Computed values

According to r²SCAN, Er3Rh2Ge3 (Cmcm) (remark: 4f moments left out) has a net moment of 0.00 μB per atom.
According to r2SCAN+rVV10, W3TeSe5 (R3m) has a bulk modulus of 50 GPa.
At the r²SCAN level, a (01-15)-oriented surface of CaHfZr2C2N2 (R3m) shows a surface energy of 1.78 J/m².
According to r²SCAN, Ba3C11O2 (C2/m) has a mean surface energy of the equilibrium shape of 0.60 J/m², a share of the equilibrium shape on its main form of face of 68 %, a flatness of the equilibrium shape of 6, an elongation of the equilibrium shape of 1.03, a sphericity of the equilibrium shape of 0.57 and a formation energy of a 5 nm particle of -0.621 eV per atom.
At the r²SCAN level, LiY2CuSe4 (P2_1/c) shows a binding energy of a hydrogen-like donor of 106.8 meV, an orbital radius of a hydrogen-like donor of 4.8 Å and a static permittivity that screens a point charge of 14.2.
According to r²SCAN, KNa2Cu2AgP2 (P-3m1) has a shear modulus of 21 GPa and a Young's modulus of 54 GPa.
At the r²SCAN level, Sr2Pd6Si (P-3m1) shows a density of 8.32 g/cm³, a cohesive energy of 4.28 eV/atom and a states at Fermi level of 0.265 per eV per atom.
At the DD-r2SCANH with spin-orbit coupling level, Ca2SiSe4 (Fd-3m) shows an excess of the least direct gap over the band gap by DD-r2SCANH of 0.00 eV.